Computed values

When GaO in P63/mmc, #194 is calculated with r²SCAN+rVV10, the cell volume per atom is 13.2 Å^3/atom.

We ran r²SCAN+rVV10 on Gd2NCl2 in P-3m1, #164 and found that its cell volume per atom is 21.1 Å^3/atom.

We ran r²SCAN+U on Ni3K4F12 in I41/amd, #141 and found that its cell volume per atom is 13.6 Å^3/atom.

We ran HSEsol on KBa3Sn3Cl13 in P3 and found that its cell volume per atom is 32.0 Å^3/atom.